Q: What does OFR2 give for VZr<sub>2</sub>Hf<sub>4</sub>Sb<sub>2</sub> [Amm2]?
A: The enthalpy of formation is -0.36 eV per atom.